DFT results

Rb3Br2Cl (P4/mmm); r2SCAN+rVV10; bulk modulus B 21 GPa
TiTaNi6 (P-6m2); r2SCAN; bulk modulus B 230 GPa
BaSr3Zr4O12 (P4/mmm); r2SCAN; bulk modulus B 167 GPa
BaIn4Te7 (Pmn21); r2SCAN+rVV10; bulk modulus B 18 GPa
Sr2Pd6Sn (C2/m); r2SCAN+rVV10; bulk modulus B 102 GPa
Ba2CrNbO6 (P63/mmc); r2SCAN; bulk modulus B 149 GPa
Pd2SeS (P-4m2); r2SCAN; bulk modulus B 99 GPa
SnBr2F2 (C2/c); r2SCAN+rVV10; bulk modulus B 11 GPa
CoAl2O4 (Fd-3m); r2SCAN+rVV10; bulk modulus B 216 GPa
CaTi(SO4)3 (R3c); r2SCAN; bulk modulus B 63 GPa
Ti3B3N (Cmcm); r2SCAN+rVV10; bulk modulus B 253 GPa
YMg3Ni (P21/m); r2SCAN+rVV10; bulk modulus B 54 GPa